Computed values

Within r²SCAN+rVV10, Cs3AcBr6 in R-3c is found to have a theoretical band gap of 5.20 eV.

Within r²SCAN, Mn4Ir4H in P4/mmm is found to have a theoretical band gap of 0.00 eV.

AgAu2I3 in C2/m was studied in HSE06, where its theoretical band gap equals 2.52 eV.

Sn5O6 in P21/c was studied in DD-r²SCANH with spin-orbit coupling, where its theoretical band gap equals 2.58 eV.